formula & symmetry & method & √⟨u²⟩ per Cartesian component for Ca at 298 K [Å] & √⟨u²⟩ per Cartesian component for Mg at 298 K [Å] & √⟨u²⟩ per Cartesian component for Rh at 298 K [Å] \\
\hline
CaMg2Rh & Pnma & DFT-r2SCAN & 0.109 & 0.106 & 0.102 \\